First-principles data

a (110)-oriented Pd5Ge surface in C2/m (13.3 Å thick layer) was studied in r²SCAN+SOC, where its electronic density of states near the Fermi level (within about 0.2 eV) equals 0.571 states/eV per atom.

nickel germanide in P4/nmm was studied in HSE06 hybrid DFT, where its electronic density of states near the Fermi level (within about 0.2 eV) equals 0.238 states/eV per atom and its average band velocity magnitude at EF equals 7.962 10⁵ m/s.

Pt2NiAl4 in R-3m was studied in r2SCAN meta-GGA, where its electronic density of states near the Fermi level (within about 0.2 eV) equals 0.388 states/eV per atom.

The (100) surface of YPd5Al2 in I4/mmm (6.1 Å film) was studied in DFT (PBEsol) (remark: doubtful), where its electronic density of states near the Fermi level (within about 0.2 eV) equals 0.320 states/eV per atom.

Within rMS-RPBEl, a sheet of CoTeS in P3m1 (4 monolayers) is found to have an electronic density of states near the Fermi level (within about 0.2 eV) of 0.455 states/eV per atom.

Within HSE06+D3(BJ), a sheet of PdNb2S4Se2 in C2/m (number of layers: 1) is found to have an electronic density of states near the Fermi level (within about 0.2 eV) of 0.140 states/eV per atom.

a (10-10)-oriented CaScSe2 surface in R-3m (6.8 Å thick layer) was studied in r²SCAN+SOC, where its electronic density of states near the Fermi level (within about 0.2 eV) equals 0.668 states/eV per atom.

a (110)-oriented ZrAg5 surface in P4/mmm (8.3 Å thick layer) was studied in HISS, where its electronic density of states near the Fermi level (within about 0.2 eV) equals 0.481 states/eV per atom.

Within r2SCAN meta-GGA, the (110) surface of MnFe4Ni5 in P4/m (3.9 Å film) is found to have an electronic density of states near the Fermi level (within about 0.2 eV) of 0.676 states/eV per atom, a spin polarization near the Fermi level of -53.67 % and a largest on-site spin moment of 3.649 μ_B.

a (110)-oriented Fr2NbBr6 surface in Fm-3m (15.2 Å thick layer) was studied in HISS, where its electronic density of states near the Fermi level (within about 0.2 eV) equals 0.580 states/eV per atom.

Within r²SCAN+rVV10, a (100)-oriented CoAu2Zn5 surface in I4/mmm (3.9 Å thick layer) is found to have an electronic density of states near the Fermi level (within about 0.2 eV) of 0.378 states/eV per atom.

The (001) surface of TiNbSb in P4/nmm (17.6 Å film) was studied in DFT-LDA, where its electronic density of states near the Fermi level (within about 0.2 eV) equals 0.874 states/eV per atom.